## Au12AgZn3 [#123], neutral Zn on the Au site (Zn_Au) (site 5 of 5), 32-atom host supercell
LDA results
N(E) within ~0.4 eV of EF: 0.289 states/eV per atom

## Fe5Al8 [#217]
OFR2 results
N(E) within ~0.4 eV of EF: 0.432 states/eV per atom
spin polarization ratio near the Fermi energy: -46.14 %
largest local magnetic moment (spin contribution): 1.932 μB

## Hf4ZnGa [P4/mcc], Si substituting for Ga, 1 in 4
vdW-DF3-opt1 results
N(E) within ~0.4 eV of EF: 1.063 states/eV per atom

## SrMg6Ge2 [P4/mmm], Si substituting for Ge, 1 in 8
PBEsol+D3(BJ) results
N(E) within ~0.4 eV of EF: 0.356 states/eV per atom